strontium hexafluorotitanate (SrTiF6) [Fm-3m], (001) face, 12.8 Å thick film
functional: HSE06
surface energy per unit area: 0.27 J/m2

ZrTiAg(110) [P4/nmm], 9.8 Å thick film
functional: HSE06
remark: doubtful: it includes the strain energy of another functional's geometry
surface energy per unit area: 1.82 J/m2

tetragonal yttrium sulfide fluoride(100), 20.5 Å thick film
functional: HSE06
surface energy per unit area: 0.75 J/m2

Pt2AuAg3(0001) [P-3m1], 7.1 Å thick film
functional: vdW-DF-cx
remark: doubtful: it includes the strain energy of another functional's geometry
surface energy per unit area: 1.47 J/m2

WMo2Co2(110) [I4mm], 10.9 Å thick film
functional: HSE06
remark: doubtful: it includes the strain energy of another functional's geometry
surface energy per unit area: 2.80 J/m2

InAl2Sb3(010) [Cc], 20.0 Å thick film
functional: HSE06
surface energy per unit area: 0.53 J/m2

Zr3Co2PdAl3(10-10) [P-62m], 6.0 Å thick film
functional: PBEsol
surface energy per unit area: 2.33 J/m2

Hg3Zn2Te5(100) [Imm2], 8.9 Å thick film
functional: PBEsol
surface energy per unit area: 0.22 J/m2

CsScMnBr6(11-20) [P312], 6.8 Å thick film
functional: HSE06
surface energy per unit area: 0.10 J/m2

Hf2Nb3C2N3(100) [C2/m], 9.2 Å thick film
functional: PET-OMAD-S (machine-learned potential)
surface energy per unit area: 3.79 J/m2

NbPd4(100) [I4/m], 12.5 Å thick film
functional: r2SCAN
surface energy per unit area: 2.10 J/m2

HfNi2Te3(001) [C2/m], 7.1 Å thick film
functional: r2SCAN
surface energy per unit area: 0.40 J/m2

TbNi2P2(100) [I4/mmm], 3.8 Å thick film
functional: SevenNet-0 (machine-learned potential)
surface energy per unit area: 1.33 J/m2

aluminium phosphide (AlP) [P4_2/mnm], (001) face, 15.6 Å thick film
functional: PBEsol+D3(BJ)
remark: doubtful: it includes the strain energy of another functional's geometry
surface energy per unit area: 1.18 J/m2

Rb2AgTaS4(010) [Fddd], 13.5 Å thick film
functional: PBEsol
surface energy per unit area: 0.21 J/m2

Fe3As(111) [Pm-3m], 4.1 Å thick film
functional: r²SCAN+rVV10
remark: doubtful
surface energy per unit area: 1.74 J/m2

NbRuP(001) [Pnma], 14.3 Å thick film
functional: HSEsol
remark: doubtful: it includes the strain energy of another functional's geometry
surface energy per unit area: 3.22 J/m2

Ga2BAs2Sb [Imm2], (100) surface, 3.9 Å film
functional: r²SCAN+D3(BJ)+SOC
remark: doubtful: it includes the strain energy of another functional's geometry
surface energy per unit area: 0.72 J/m2

Co3Ni2(10-11) [R-3m], 8.5 Å thick film
functional: PBEsol
surface energy per unit area: 2.86 J/m2

Hf2ZrN [Cmmm], (100) surface, 4.8 Å film
functional: r²SCAN+SOC
surface energy per unit area: 1.88 J/m2

MgZnSi2O6(110) [C2/c], 12.9 Å thick film
functional: HSE12
remark: doubtful: it includes the strain energy of another functional's geometry
surface energy per unit area: 0.94 J/m2

Cu2GeSeTe2 [Imm2], (100) surface, 4.2 Å film
functional: HSE06
remark: doubtful: it includes the strain energy of another functional's geometry
surface energy per unit area: 0.20 J/m2

LaRh2CoGa4 [R-3m], (11-20) surface, 4.2 Å film
functional: r2SCAN
surface energy per unit area: 1.37 J/m2

cesium tribromide (CsBr3) [R-3m], (11-20) face, 9.6 Å thick film
functional: HSE06
surface energy per unit area: 0.06 J/m2

Rb2TeO2F4 [C2/m], (110) surface, 5.2 Å film
functional: r²SCAN+D4
surface energy per unit area: 0.27 J/m2

TiPd2(001) [I4/mmm], 17.2 Å thick film
functional: r2SCAN
surface energy per unit area: 1.80 J/m2

Ni3AgAl4(11-20) [R3m], 6.8 Å thick film
functional: SevenNet-0 (machine-learned potential)
surface energy per unit area: 0.98 J/m2

Mn2AlSi [P4/mmm], (110) surface, 8.1 Å film
functional: PBEsol
surface energy per unit area: 1.92 J/m2

perovskite manganese(II) titanate(001), 10.2 Å thick film
functional: r2SCAN
remark: not the ground state
surface energy per unit area: 1.11 J/m2

Ga2SSe2(010) [Cm], 7.5 Å thick film
functional: HSE06
surface energy per unit area: 0.30 J/m2

MgNi4P2(10-11) [R-3m], 9.7 Å thick film
functional: SOGGA
remark: doubtful: it includes the strain energy of another functional's geometry
surface energy per unit area: 1.81 J/m2

Ag4CuAl3(110) [P2/m], 4.9 Å thick film
functional: N12
remark: doubtful: it includes the strain energy of another functional's geometry
surface energy per unit area: 0.87 J/m2